Zr3Pt2PdZn3 in P-62m, (10-10) surface, 6.2 Å film
functional: DFT-HSE06
remark: doubtful: it includes the strain energy of another functional's geometry
surface energy per unit area: 2.11 J/m²

monoclinic K2Al2SeSTe2 in C2
functional: DFT-r2SCAN
ΔEf: -1.14 eV/atom